Calculated properties

Q: What does DFT-LDA give for Sn2CuAgNi4 in R-3m, no. 166 (-1.6% (0001) biaxial strain)?
A: The mean density of states in a window of roughly ±0.2 eV centred on EF is 0.551 states/eV per atom.

Q: What does vdW-DF-cx give for Ru2BiTiO6 in R3, no. 146 (+3% (11-20) biaxial strain)?
A: The mean density of states in a window of roughly ±0.2 eV centred on EF is 0.523 states/eV per atom, the spin polarization around the Fermi energy is -41.28 % and the maximum local spin moment is 0.395 μ_B.